First-principles data

scalar-relativistic PBE0 run on an isolated pair of neutral Ge and Cs atoms, lowest electronic state found, classical scattering by the repulsive part of the potential, by centre-of-mass energy (remark: not checked against measurements) finished: momentum-transport cross section for collisions at 100 eV = 5.13 Å², momentum-transport cross section for collisions at 300 eV = 3.12 Å², momentum-transport cross section for collisions at 1000 eV = 1.71 Å², momentum-transport cross section for collisions at 3000 eV = 0.896 Å²
scalar-relativistic r²SCAN run on isolated neutral C–Tc atom pair, vs. E_cm, classical scattering on the repulsive part of V(r), lowest state found (remark: not checked against measurements) finished: momentum-transport cross section for collisions at 100 eV = 2.35 Å², momentum-transport cross section for collisions at 300 eV = 1.43 Å², momentum-transport cross section for collisions at 1000 eV = 0.680 Å², momentum-transport cross section for collisions at 3000 eV = 0.299 Å²
scalar-relativistic CCSD(T) run on an isolated pair of neutral Zn and Rh atoms, lowest electronic state found, classical scattering by the repulsive part of the potential, by centre-of-mass energy (remark: not checked against measurements; less sure, as one determinant describes the pair poorly) finished: momentum-transport cross section for collisions at 100 eV = 4.16 Å², momentum-transport cross section for collisions at 300 eV = 2.61 Å², momentum-transport cross section for collisions at 1000 eV = 1.43 Å²
scalar-relativistic CCSD(T) run on an isolated pair of neutral Ti and Hg atoms, lowest electronic state found, classical scattering by the repulsive part of the potential, by centre-of-mass energy (remark: not checked against measurements) finished: momentum-transport cross section for collisions at 100 eV = 4.65 Å²
scalar-relativistic MP2 run on isolated neutral Ru–Pt atom pair, vs. E_cm, classical scattering on the repulsive part of V(r), lowest state found (remark: not checked against measurements; far from CCSD(T), as second order isn't enough) finished: momentum-transport cross section for collisions at 100 eV = 4.96 Å²
scalar-relativistic Hartree-Fock run on an isolated pair of neutral Te and Pt atoms, lowest electronic state found, classical scattering by the repulsive part of the potential, by centre-of-mass energy (remark: not checked against measurements) finished: momentum-transport cross section for collisions at 100 eV = 5.79 Å², momentum-transport cross section for collisions at 300 eV = 3.85 Å², momentum-transport cross section for collisions at 1000 eV = 2.23 Å², momentum-transport cross section for collisions at 3000 eV = 1.25 Å²
scalar-relativistic CCSD(T) run on isolated neutral S–Y atom pair, vs. E_cm, classical scattering on the repulsive part of V(r), lowest state found (remark: not checked against measurements; less sure, as one determinant describes the pair poorly) finished: momentum-transport cross section for collisions at 100 eV = 4.06 Å², momentum-transport cross section for collisions at 300 eV = 2.41 Å², momentum-transport cross section for collisions at 1000 eV = 1.15 Å², momentum-transport cross section for collisions at 3000 eV = 0.550 Å²
scalar-relativistic Hartree-Fock run on an isolated pair of neutral Cl and W atoms, lowest electronic state found, classical scattering by the repulsive part of the potential, by centre-of-mass energy (remark: not checked against measurements) finished: momentum-transport cross section for collisions at 100 eV = 4.28 Å², momentum-transport cross section for collisions at 300 eV = 2.60 Å², momentum-transport cross section for collisions at 1000 eV = 1.37 Å², momentum-transport cross section for collisions at 3000 eV = 0.705 Å²
scalar-relativistic CCSD(T) run on an isolated pair of neutral Ag and Pt atoms, lowest electronic state found, classical scattering by the repulsive part of the potential, by centre-of-mass energy (remark: not checked against measurements) finished: momentum-transport cross section for collisions at 100 eV = 5.45 Å², momentum-transport cross section for collisions at 300 eV = 3.57 Å²
scalar-relativistic ωB97M-V run on isolated neutral Lu–Hf atom pair, vs. E_cm, classical scattering on the repulsive part of V(r), lowest state found (remark: not checked against measurements) finished: momentum-transport cross section for collisions at 100 eV = 5.09 Å², momentum-transport cross section for collisions at 300 eV = 3.38 Å², momentum-transport cross section for collisions at 1000 eV = 2.06 Å², momentum-transport cross section for collisions at 3000 eV = 1.23 Å²
scalar-relativistic MP2 run on isolated neutral N–Sb atom pair, vs. E_cm, classical scattering on the repulsive part of V(r), lowest state found (remark: not checked against measurements) finished: momentum-transport cross section for collisions at 100 eV = 3.04 Å², momentum-transport cross section for collisions at 300 eV = 1.75 Å², momentum-transport cross section for collisions at 1000 eV = 0.847 Å², momentum-transport cross section for collisions at 3000 eV = 0.375 Å²
scalar-relativistic LDA run on an isolated pair of neutral C and Ca atoms, lowest electronic state found, classical scattering by the repulsive part of the potential, by centre-of-mass energy (remark: not checked against measurements) finished: momentum-transport cross section for collisions at 100 eV = 1.94 Å², momentum-transport cross section for collisions at 300 eV = 1.10 Å², momentum-transport cross section for collisions at 1000 eV = 0.458 Å², momentum-transport cross section for collisions at 3000 eV = 0.179 Å²
scalar-relativistic MP2 run on single gas-phase pair of neutral Bi atoms, vs. E_cm, classical scattering on the repulsive part of V(r), lowest state found (remark: not checked against measurements) finished: momentum-transport cross section for collisions at 100 eV = 6.55 Å², momentum-transport cross section for collisions at 300 eV = 4.39 Å²
scalar-relativistic LDA run on isolated neutral H–Kr atom pair, vs. E_cm, classical scattering on the repulsive part of V(r), lowest state found (remark: not checked against measurements) finished: momentum-transport cross section for collisions at 100 eV = 1.01 Å², momentum-transport cross section for collisions at 300 eV = 0.432 Å², momentum-transport cross section for collisions at 1000 eV = 0.146 Å², momentum-transport cross section for collisions at 3000 eV = 0.0465 Å²
scalar-relativistic MP2 run on an isolated pair of neutral Mn and In atoms, lowest electronic state found, classical scattering by the repulsive part of the potential, by centre-of-mass energy (remark: not checked against measurements; less sure, as one determinant describes the pair poorly) finished: momentum-transport cross section for collisions at 100 eV = 4.37 Å², momentum-transport cross section for collisions at 300 eV = 2.68 Å², momentum-transport cross section for collisions at 1000 eV = 1.43 Å², momentum-transport cross section for collisions at 3000 eV = 0.762 Å²
scalar-relativistic MP2 run on isolated neutral Be–Sb atom pair, vs. E_cm, classical scattering on the repulsive part of V(r), lowest state found (remark: not checked against measurements) finished: momentum-transport cross section for collisions at 100 eV = 2.52 Å², momentum-transport cross section for collisions at 300 eV = 1.37 Å², momentum-transport cross section for collisions at 1000 eV = 0.604 Å², momentum-transport cross section for collisions at 3000 eV = 0.248 Å²